Calculated properties

Calculations on the band of the Ir-C stretch of CH3 bonded to Ir (one mode per cell) at the reacting site after the step SiMe3* → SiMe2* + Me* (earlier: SiMe3(NMe2) dissociates at its bond to NMe2) on bare Ir(111) (1.0 nm² cell) with r²SCAN+rVV10 (remark: such values missed their lab check in r2SCAN+rVV10; the product may have lower forms) yield a harmonic wavenumber of 512 cm^-1 and a harmonic vibrational frequency upon H-to-D isotopic substitution of 472 cm^-1. With ωB97X-D3(BJ), we obtain for the vapor-phase conversion of ReF₆ to Re(CH₃N(CH₃)NH)F₅ by protonolysis with (CH₃)₂NNH₂ (byproduct HF) a ΔS‡ (298 K, 1 bar, doublet path, vs. separated reactants) of -205.4 J/(mol K) and a zero-point vibrational energy contribution to the enthalpy of activation from separated reactants along the doublet path of 4.1 kJ mol⁻¹. Calculations on nickel impurity atoms dissolved in hexagonal MoP [P-6m2, hexagonal] (rich limits set by the pure elements or spontaneous vacancies, ignoring other compounds) with r2SCAN (remark: not checked against measurements) yield an activation energy for interstitial diffusion at equilibrium under Mo-rich conditions, referenced to the most stable site of 2.90 eV and an activation energy for interstitial diffusion at equilibrium under P-rich conditions, referenced to the most stable site of 3.93 eV. With r²SCAN+rVV10, we obtain for polar orthorhombic (Pca21) ZrO$_2$ with Sc on 12.5% of the cation sites and compensating vacancies on 3.12% of the O sites (clamped to the polar phase's (001) plane at -2% biaxial strain, in its own lowest orientation, one quasi-random Zr28Sc4O62 cell) a V/N$_{cation}$ of 33.53 Å^3 and an average in-plane stress (positive = tensile, negative = compressive) of -2.9 GPa. Calculations on cubic BP [F-43m, cubic] (in tension along [100], other stresses relaxed) with r2SCAN (remark: not checked against measurements; in r2SCAN an instability sets in before the peak) yield an ε$_{eng}$ at peak tensile stress of 35 %. Calculations on a surface Al atom (bonded to 3 N, and to F of the adsorbate; 1.8 Å below the adsorbate-free surface's top heavy atom; one of 2 alike) beside intact adsorbed WF6 on AlN(0001) with 0.75 F per top-layer Al atom (coverage 1.00 per nm²) with PBEsol ΔSCF on r²SCAN+rVV10 geometries (remark: its lab check passed, but had no case like this; the slab has an unscreened polarization field; the slab's own field lowers the top's lines by roughly 0.55 eV against the substrate's; its calibration, in a metal, may not carry over; a bond of the surface opens) yield an Al 2p3/2 BE (vs. E$_{vac}$ of the adsorbate-free surface, one-point calibration to experiment) of 80.34 eV. With r2SCAN, we obtain for a Zn atom (bonded to 4 O; 3.18 Å from the defect) at an O vacancy holding one H (charge -1; as H on metal; the missing O was bonded to 4 Zn; nearest metals Zn at 1.7 Å, Zn at 1.7 Å, Zn at 1.9 Å, Zn at 2.3 Å and Zn at 3.2 Å) in amorphous oxide of In and Zn in the atomic ratio 1:2 (remark: such values missed their lab check; a learned potential made the glass; it may ionize in a larger cell; metals trap two of the electrons, and in HSE06 such forms are almost never as stable as charge +1) a ⁶⁷Zn quadrupolar coupling constant C_Q of -21.1 MHz and a η (EFG) of 0.12. With r²SCAN+rVV10, we obtain for an unsupported 6-cation-layer ZrO$_2$ (-111) slab cleaved from the monoclinic P21/c phase (with 2 H2O taken up on each face, doped with 2 Al for Zr and 1 O vacancy per 44 Å² cell, dopants in the second cation layer) (remark: not checked against measurements; sensitive to the arrangement of H) a change in E$_{vac}$(dopant side) − E$_{vac}$(far side) due to doping of -0.32 eV. Calculations on O on Se's site in Ge4Se3S [P-1] (an ordered alloy, on the 2i site with 3 Ge neighbours at a mean 2.56 Å) with DD-RSH-CAM (remark: a charge may not be stable; a further charge may be stable) yield a max. stable charge state q of 0.00 e and a q$_{min}$ (lowest stable charge state) of -2 e. With r²SCAN+rVV10//rev-vdW-DF2, we obtain for the dissociation of adsorbed MoCl$_5$ into adsorbed MoCl$_4$ and Cl on CO-precovered Mo(321) (7.2 CO per nm²) (1.11 nm² cell) (remark: the same calculation in rev-vdW-DF2 missed its lab check on clean surfaces' barriers; the layer rearranges into a higher form than its reference, and a lower one may exist; the clean surface's value is doubtful) a coverage-induced shift of the transition-state energy from its clean-surface value, both relative to the gas phase of 3.16 eV. Calculations on an O atom (bonded to 1 Ga and 2 Zn at 1.81 to 2.04 Å) in amorphous oxide of Ga and Zn in the atomic ratio 2:1 (defect-free, quenched sample 7) with r2SCAN (remark: such values missed their lab check; a learned potential made the glass; the sign means little, as η is near 1) yield a ¹⁷O NMR quadrupolar coupling parameter C_Q of 3.40 MHz and a η (EFG) of 0.94. With r2SCAN, we obtain for Sn on Ga's site with added H near the interface of amorphous Al2O3 on β-Ga2O3(-201) (0.5 Å into the β-Ga2O3 from interface 1) (remark: one site in one model; this method missed its lab check) a bond length O-H (q = +2) of 0.997 angstrom, a harmonic-approximation O-H stretch wavenumber ν̃ at q = +2 of 3058 cm^-1, an anharmonic O–H stretch-mode frequency at charge state +2 of 2677 cm^-1, a harmonic O–D stretching frequency, charge state +2 of 2226 cm^-1 and an anharmonic O-D stretch wavenumber at charge state +2 of 2028 cm^-1. With r²SCAN on HSE06 geometries, we obtain for La on Al's site next to Zr on Al's site in alpha-Al2O3 [R-3c] (charge -1, spin 1, about C1 symmetry, nucleus: Al with 6 O at 1.73 to 2.03 Å, 3.32 Å from the atom with the most spin) (remark: the isotropic part lacks core polarization) an isotropic ²⁷Al HFCC of 14.6 MHz and a ²⁷Al dipolar hyperfine coupling b (A$_∥$ = a$_{iso}$ + 2b) of 0.79 MHz. Calculations on Si$_3$N$_4$/Si(001) interface with a nearby nitrogen vacancy (2.1 Å into the amorphous Si3N4 from interface 1) with TASK (remark: one site in one model; shallow levels aren't counted; the defect moves or rebonds away from this site) yield a single stable charge state over the full range of E$_F$ in the Si gap of 1 e. Calculations on the C$_\text{Si}$–V$_\text{N}$ center in beta-Si$_3$N$_4$ (on the N site with 3 Si neighbours at a mean 1.74 Å, net spin 1 μB at charge -2 and 0 μB at charge -3, in a metastable form at charge -2) with DD-r²SCAN (remark: it has rearranged away from the named sites; the same atoms are lower as another defect; such values missed their lab check) yield a vertical PL energy, conduction band electron captured by the defect at q = -2 of 1.48 eV, a vertical absorption energy for exciting an electron from the defect at charge -3 to the conduction band of 3.97 eV, a vertical emission energy for radiative hole capture at charge state -3 of 2.98 eV and a Franck-Condon photoionization energy for hole release from charge -2 of 5.47 eV. With r²SCAN-D4//ωB97X-D3(BJ), we obtain for the ligand redistribution SiF$_4$(g) + SiH(CH$_3$)$_3$(g) → SiHF$_3$(g) + SiF(CH$_3$)$_3$(g) (remark: not checked against measurements) a ΔH‡(298 K) relative to separated reactants on the singlet surface of 134.3 kJ mol⁻¹. With BEEF-vdW on rescaled rev-vdW-DF2 geometries, we obtain for the outward B diffusion step at the NiSi(010) surface terminated by Ni and Si (axes b < a < c, 1.7 B atoms/nm², from its most stable site up to 2.15 Å deep to that on the surface) (remark: not checked against measurements; a host atom moved far off its site; metastable, as a structure with a displaced host atom lies over 1 eV lower) an overall energy barrier without zero-point correction of 0.48 eV. With PBEsol, we obtain for gallium-doped Hf$_{0.75}$Zr$_{0.25}$O$_2$, monoclinic P21/c polymorph, 12.5% cation-site substitution, 3.12% of O sites vacant as compensation (stress-free, one quasi-random Hf21Zr7Ga4O62 cell) (remark: not checked against measurements) an energy relative to the polar orthorhombic Pca2_1 phase of -31.8 meV per formula unit. With ωB97M-V//ωB97X-D3(BJ), we obtain for the gas-phase dissociative ionization e⁻ + CoCp(CO)(NCMe) → CoCp(NCMe)⁺ (rearranged) + CO + 2 e⁻ (NCMe: acetonitrile) (remark: not checked against measurements; a ground state's spin is unsure) a 0 K thermochemical threshold energy of 6.47 eV. With PBEsol on r²SCAN geometries, we obtain for Sb migration by the vacancy mechanism in Os [P63/mmc] (on Os's site, paired with a vacancy of Os) (remark: not checked against measurements) a migration barrier within the (001) plane of 3.54 eV, an upper bound on the migration barrier for three-dimensional diffusion of 3.69 eV, an E$_{saddle}$,max (solute hops) − E$_{min}$ (solute–vacancy pair) of 1.03 eV and an E$_b$(solute–vacancy), with E$_b$ > 0 for attraction of 1.00 eV. With RPBE//rev-vdW-DF2, we obtain for the reaction Al(EtCp)I2* → Al(EtCp)I* + I* on Al-terminated Ni2Al3(10-11) an E$_{TS}$ relative to the gas-phase reactant of -1.19 eV. With r²SCAN+rVV10, we obtain for the reaction GaH2* + F* + H2(g) → GaH3* + HF(g) at a top Ga atom (originally bonded to 5 F) on fivefold-coordinated site on GaF$_3$(01-12) (2.01 nm² cell) (remark: not checked against measurements; a state may be metastable) a reaction energy for uptake of the ligand of 1.40 eV. Calculations on the cleavage of one Cl atom from adsorbed SiBr$_2$Cl$_2$ to form SiBr$_2$Cl* and Cl* on the Sc/Si termination of ScSi(010) (axes chosen so that c < a < b) with harmonic transition-state theory on r²SCAN+rVV10//rev-vdW-DF2 (remark: the same calculation in rev-vdW-DF2 missed its lab check on barriers; it probably has a faster way to split; only an estimate, as no saddle converged; a reactant or product has no intact minimum) yield a log10 of the backward rate constant in site⁻¹ s⁻¹ at 300 °C and unit coverages of -23.1. With rev-vdW-DF2, we obtain for a single Ni adatom on Si(111), with one F on each top Si atom (remark: the same calculation in r2SCAN+rVV10 missed its lab check on metal adatoms; it lies within the top layers, so is no ordinary adatom; the program warned about an electronic state; an idealized termination) an adsorption energy relative to the free atom (negative = bound) of -4.086 eV.